Calculated properties

Calculations on NbSi₂-on-NbSi₂(101̄2) thermal ALD (Si-terminated starting surface, NbCl₅ pulse then SiH₃Cl pulse) (doses: 10 Pa for 2 s then 100 Pa for 10 s, with 5 s purges) with a mean-field microkinetic model on RPBE//rev-vdW-DF2 (worse than guessing on published processes) (remark: this model missed its lab check; some by-products' volatility is assumed; saturation is unsure, as dense layers rebuild the surface; self-limited growth) yield a net Nb loading per cycle at T = 200 °C of 0.33 atoms/nm², a net Si loading per cycle at T = 200 °C of 0.66 atoms/nm², a net Nb loading per cycle at T = 300 °C of 3.3 atoms/nm² and a net Si loading per cycle at T = 300 °C of 6.6 atoms/nm².